Calculated properties

1. non-crystalline In-Ga oxide of metal composition In:Ga = 1:5, Ga atom (with a share of the trapped electrons; neighbours O at 1.94, 1.98, 2.04 and 2.10 Å; nearest metal Ga at 2.55 Å; 1.72 Å from the defect) at an O vacancy (charge 0; the missing O was bonded to 3 Ga; nearest metals Ga at 1.4 Å, Ga at 1.7 Å, Ga at 2.8 Å, Ga at 3.1 Å and Ga at 3.3 Å): r2SCAN (remark: such values missed their lab check; a learned potential made the glass; includes a lasting rearrangement of the glass) ⁷¹Ga C_Q 32.7 MHz, asymmetry parameter of the nuclear quadrupole interaction 0.03
2. a-In–Ga–Zn–O with cation ratio In:Ga:Zn = 1:3:2, Ga atom (with a share of the trapped electrons; neighbours O at 1.87, 1.90 and 1.94 Å; nearest metal Ga at 2.66 Å; 1.6 Å from the defect) at an O vacancy (charge 0; the missing O was bonded to 2 Ga and 1 Zn; nearest metals Ga at 1.5 Å, Ga at 1.6 Å, Zn at 1.9 Å, Ga at 3.5 Å and Zn at 3.5 Å): r2SCAN (remark: such values missed their lab check; a learned potential made the glass; the sign means little, as η is near 1) ⁷¹Ga C_Q 13.5 MHz, asymmetry parameter of the nuclear quadrupole interaction 0.84
3. non-crystalline In-Ga oxide of metal composition In:Ga = 1:1, Ga atom (bonded to 5 O; 3.47 Å from the defect) at an O vacancy holding one H (charge -1; as H on metal; the missing O was bonded to 2 In and 2 Ga; nearest metals Ga at 2.3 Å, In at 2.3 Å, Ga at 2.5 Å, In at 2.7 Å and Ga at 2.8 Å): LAK on r²SCAN geometries (remark: such values missed their lab check; a learned potential made the glass; it may ionize in a larger cell; metals trap two of the electrons, and in HSE06 such forms are almost never as stable as charge +1) ⁷¹Ga C_Q -8.5 MHz
4. non-crystalline In-Ga oxide of metal composition In:Ga = 1:2, Ga atom (bonded to 4 O; 3.63 Å from the defect) at an O vacancy with one H 3.4 Å away (charge +1; as H on metal; the missing O was bonded to 1 In and 3 Ga; the metals nearest to the vacant site are Ga at 1.8 Å, Ga at 2.0 Å, Ga at 2.2 Å, In at 2.7 Å and Ga at 3.3 Å): r2SCAN (remark: such values missed their lab check; a learned potential made the glass) ⁷¹Ga C_Q -20.7 MHz, asymmetry parameter of the nuclear quadrupole interaction 0.49
5. a-Ga$_2$O$_3$, Ga atom (with a share of the trapped electrons; neighbours O at 1.90, 1.94 and 2.01 Å; H at 2.07 Å; nearest metal Ga at 2.49 Å; 1.44 Å from the defect) at an O vacancy holding one H (charge -1; as H on metal; the missing O was bonded to 3 Ga; nearest metals Ga at 1.4 Å, Ga at 1.7 Å, Ga at 2.1 Å, Ga at 3.1 Å and Ga at 3.5 Å): LAK on r²SCAN geometries (remark: such values missed their lab check; a learned potential made the glass; metals trap two of the electrons) ⁷¹Ga C_Q -28.3 MHz, asymmetry parameter of the nuclear quadrupole interaction 0.43
6. non-crystalline Ga-Zn oxide of metal composition Ga:Zn = 2:1, Ga atom (bonded to 4 O; 3.55 Å from the defect) at an O vacancy (charge +2; the missing O was bonded to 2 Ga and 1 Zn; nearest metals Ga at 1.9 Å, Ga at 2.2 Å, Zn at 2.5 Å, Ga at 3.4 Å and Ga at 3.5 Å): HSE06 on r²SCAN geometries (remark: such values missed their lab check; a learned potential made the glass) ⁷¹Ga C_Q -19.6 MHz
7. amorphous Ga-Zn oxide (Ga:Zn = 1:1), Ga atom (bonded to 4 O; 3.55 Å from the defect) at an O vacancy with one H 3.9 Å away (charge -1; as H on metal; the missing O was bonded to 3 Ga; the metals nearest to the vacant site are Ga at 1.3 Å, Ga at 1.5 Å, Zn at 1.8 Å, Zn at 3.2 Å and Zn at 3.3 Å): HSE06 on r²SCAN geometries (remark: such values missed their lab check; a learned potential made the glass; metals trap two of the electrons) ⁷¹Ga C_Q 16.9 MHz
8. amorphous In-Ga-Zn oxide (In:Ga:Zn = 1:4:1), Ga atom (bonded to 4 O; 3.93 Å from the defect) at interstitial H (charge +1; as a hydroxyl; nearest metals Ga at 2.4 Å, Ga at 2.4 Å, Zn at 2.4 Å, Ga at 2.8 Å and Zn at 3.1 Å): r2SCAN (remark: such values missed their lab check; a learned potential made the glass) ⁷¹Ga C_Q 15.8 MHz, asymmetry parameter of the nuclear quadrupole interaction 0.75
9. non-crystalline In-Ga oxide of metal composition In:Ga = 2:1, Ga atom (bonded to 5 O; 3.60 Å from the defect) at an O vacancy holding two H (charge +2; as one H on metal and a hydroxyl; the missing O was bonded to 2 In and 2 Ga; nearest metals Ga at 1.8 Å, Ga at 1.9 Å, In at 2.7 Å, In at 3.2 Å and Ga at 3.5 Å): r2SCAN (remark: such values missed their lab check; a learned potential made the glass; includes a lasting rearrangement of the glass) ⁷¹Ga C_Q -19.5 MHz, asymmetry parameter of the nuclear quadrupole interaction 0.81
10. a-In–Ga–Zn–O with cation ratio In:Ga:Zn = 1:3:6, Ga atom (bonded to 4 O at 1.81 to 1.87 Å), quenched structure 8, no defects: HSE06 on r²SCAN geometries (remark: such values missed their lab check; a learned potential made the glass) ⁷¹Ga C_Q 18.6 MHz
11. amorphous In-Ga-Zn oxide (In:Ga:Zn = 2:1:1), Ga atom (bonded to 4 O; to 5 O without the defect; 2.66 Å from the defect) at an O vacancy holding two H (charge +2; as one H on metal and a hydroxyl; the missing O was bonded to 1 In, 2 Ga and 1 Zn; nearest metals Ga at 1.7 Å, Zn at 2.0 Å, In at 2.2 Å, Ga at 2.9 Å and In at 3.8 Å): r2SCAN (remark: such values missed their lab check; a learned potential made the glass) ⁷¹Ga C_Q -28.7 MHz, asymmetry parameter of the nuclear quadrupole interaction 0.53
12. a-In–Ga–Zn–O with cation ratio In:Ga:Zn = 2:3:1, Ga atom (bonded to 4 O; 2.26 Å from the defect) at interstitial H (charge -1; as H on metal; nearest metals Ga at 1.6 Å, Ga at 2.3 Å, Ga at 2.5 Å, Ga at 2.7 Å and Ga at 3.0 Å): LAK on r²SCAN geometries (remark: such values missed their lab check; a learned potential made the glass; usually not the lowest form at this charge; the sign means little, as η is near 1) ⁷¹Ga C_Q -10.0 MHz